Crystal & Symmetry & Case & Functional & Result \\
\hline
lanthanum zinc vanadium oxide (La2ZnVO6) & R-3 & (11-20) face, 11.1 Å film & DFT (PBEsol) & net magnetic moment 0.10 μB/atom \\
(11-20) As4CdIn4Se surface & R3m & 4.3 Å film & SOGGA & electron affinity 3.57 eV \\